{"compound": "Sc4Pt3Ag", "space_group": "No. 166", "system": "H_i (q = 0), 32-atom host supercell", "method": "WC", "density of states within about 0.4 eV of the Fermi level [states/eV per atom]": 0.695}
{"compound": "TiTaIr2", "space_group": "No. 123", "system": "(110)-oriented surface, t_film = 6.1 Å", "method": "DFT (PBEsol)", "work function [eV]": 4.58}
{"compound": "V5Se3S", "space_group": "No. 8", "method": "DFT (r2SCAN)", "mean distance from Se to its 6 nearest neighbours [Å]": 2.518, "mean distance from S to its 6 nearest neighbours [Å]": 2.410}
{"compound": "TaFe4Al3", "space_group": "No. 123", "system": "(110)-oriented surface, t_film = 4.1 Å", "method": "hybrid DFT (HSE06)", "net moment [μB/atom]": 1.20}